Formula & Symmetry & System & expt. & Theory & Remark & Result \\
\hline
rock-salt GaN & Fm-3m & (110) surface, 13.4 Å film & bulk GaN (P63mc): band gap 3.42 eV (direct) & GW (G₀W₀@r2SCAN) & - & theoretical minimum direct band gap 1.218 eV \\
Pd₅Ag₂(100) surface & C2/c, no. 15 & 12.3 Å thick & - & HSE & - & near-Fermi-level density of states (DOS, window half-width ≈ 0.2 eV) 0.780 states/eV per atom \\
Ti₂TaCo₃(001) surface & Imma, no. 74 & 11.8 Å thick & - & r²SCAN & - & electron work function 4.42 eV \\
SrAsO₃ & C2/m, no. 12 & - & - & SevenNet-l3i5 (machine-learned potential) & - & formation energy from the elements -1.89 eV per atom \\
BaC₂ & C2/c, no. 15 & Cs_Ba center, 25% Cs substitution & - & GGA-PBEsol & - & theoretical largest energy gap near the Fermi level 2.237 eV; theoretical energy separation between the highest filled and lowest empty states 0.000 eV \\
Cu₂SiSeTe₂ & Cmc2₁, no. 36 & - & - & GGA-PBEsol & - & median energy of optical excitations 2.684 eV \\
FeIr5In4 & P4/mmm & - & - & MACE-MPA-0 (machine-learned potential) & - & lowest zone-center optical phonon frequency (negative if imaginary) 38.78 cm-1 \\
beta-Nb₂C & - & B_C center (site 1 of 2), 8.33% B substitution & - & vdW-DF3-opt2 & - & near-Fermi-level density of states (DOS, window half-width ≈ 0.4 eV) 0.540 states/eV per atom \\
Ti₂Se₃ & R3̄, no. 148 & Sn_Ti center (site 3 of 3), 25% Sn substitution & - & r²SCAN & - & length of lattice vector a 6.689 angstrom; unit-cell parameter c 17.59 angstrom; avg. dopant–NN distance (6 neighbors) 2.830 angstrom; change in average atomic volume 11.68 % \\
Al4PAsSb2 & P3m1 & - & - & r2SCAN+SOC & - & conduction-band effective mass 0.23 m₀ \\
MgBiO₃ & R3, no. 146 & - & - & MACE-MPA-0 (machine-learned potential) & - & bulk modulus B0 111 GPa \\
TlSbO₄(010) surface & Cmmm, no. 65 & 10.8 Å thick & - & GGA-PBEsol & - & specific surface energy 0.40 J/m² \\
InB₃P₂As₂ & Amm2, no. 38 & P_As (q = 0) center, vs. pure elements, 72 atoms/cell & - & GAM & doubtful: it includes the strain energy of another functional's geometry & formation enthalpy -0.57 eV \\
WPd3 & I4/mmm & (100) surface, 7.7 Å film & - & HSE & doubtful: it includes the strain energy of another functional's geometry & specific surface energy 2.14 J/m² \\
EuCo₂P₂(100) surface & I4/mmm, no. 139 & 7.6 Å thick & - & GGA-PBEsol & - & specific surface energy 1.56 J/m² \\
calcite-type TiBO3 & R-3c & neutral O vacancy, 40-atom cell & - & r²SCAN & - & average outward movement of the atoms coordinating the defect site -0.138 angstrom; maximum host-atom displacement 0.138 angstrom \\